H-covered Si(111), reaction H* + H* → H2(g) (recombinative desorption) at two neighbouring top atoms (Si-H and Ge-H), 1.15 nm² cell by transition-state theory on HSE06-D3(BJ)//r2SCAN+rVV10 (remark: r2SCAN+rVV10 missed its lab check on barriers) => log10(k/s⁻¹) at 400 °C -1.8, log10(k/s⁻¹) at 600 °C 1.8, log10(k/s⁻¹) at 800 °C 4.1, log10(k/s⁻¹) at 1000 °C 5.7
α-cristobalite SiO2(101) with 4.9 Q3 silanols (single Si-OH) per nm², reaction O-H* + ZrCl4 → O-ZrCl3* + HCl (first ligand exchange), 1.63 nm² cell by transition-state theory on r2SCAN+rVV10 (remark: this method missed its lab check on barriers; a lower path may exist; the saddle may be that of another motion) => log10 of the rate constant in s⁻¹ from the adsorbed state at 100 °C 5.8, log10 of the rate constant in s⁻¹ from the adsorbed state at 200 °C 7.5, log10 of the rate constant in s⁻¹ from the adsorbed state at 300 °C 8.6, log10 of the rate constant in s⁻¹ from the adsorbed state at 400 °C 9.4
hydroxylated α-Al2O3 substrate, (0001) face, bridging OH site density 15.3 nm⁻², reaction O-H* + SiH2(NEt2)2 → O-SiH2(NEt2)* + HNEt2 (first ligand exchange), 1.37 nm² cell by transition-state theory on ωB97M-V//r2SCAN+rVV10 (remark: r2SCAN+rVV10 missed its lab check on barriers) => log10 of the rate constant in s⁻¹ from the adsorbed state at 100 °C 3.1, log10 of the rate constant in s⁻¹ from the adsorbed state at 200 °C 4.9, log10 of the rate constant in s⁻¹ from the adsorbed state at 300 °C 6.2, log10 of the rate constant in s⁻¹ from the adsorbed state at 400 °C 7.0
clean Si(001)-2x1, rebonded SB-stepped, reaction AsH2C(CH3)3(g) → AsHC(CH3)3* + H* (dissociative adsorption) at the two atoms of the upper terrace's last dimer (bare Si and bare Si), 4.73 nm² cell by transition-state theory on RPBE//r2SCAN+rVV10 (remark: r2SCAN+rVV10 missed its lab check on barriers; a bare dimer is flat rather than buckled in some state; other bonds change too; the steps were kept buckled, though a level form with spins is lower in some methods) => log10 of the rate constant in s⁻¹ from the adsorbed state at 400 °C 8.3, log10 of the rate constant in s⁻¹ from the adsorbed state at 600 °C 9.3, log10 of the rate constant in s⁻¹ from the adsorbed state at 800 °C 10.0, log10 of the rate constant in s⁻¹ from the adsorbed state at 1000 °C 10.4
Ge(111) terminated by one H atom per outermost Ge atom, reaction Ge-H* + MoO2Cl2 → Ge-MoO2Cl* + HCl (ligand exchange on a hydrogen-ended surface), 1.25 nm² cell by transition-state theory on HSE06-D3(BJ)//r2SCAN+rVV10 with a ωB97M-V cluster correction (remark: not checked against measurements) => log10 of the rate constant in s⁻¹ from the adsorbed state at 300 °C 1.5, log10 of the rate constant in s⁻¹ from the adsorbed state at 400 °C 3.1